We ran r2SCAN on OsTeS (Pmn21) and found that its electronic dielectric constant is 15.63, its min ω_opt(Γ) is 100 cm⁻¹, its highest optical phonon frequency for q → 0 including the nonanalytic term is 367 cm⁻¹ and its reciprocal effective permittivity for polarons (1/ε∞ − 1/ε0) is 0.0163. When RbBaBeF5 (P3m1) is calculated with r2SCAN, the electronic dielectric constant is 2.14, the min ω_opt(Γ) is 28 cm⁻¹, the highest optical phonon frequency for q → 0 including the nonanalytic term is 942 cm⁻¹ and the average frequency of the IR-active modes is 29 cm⁻¹.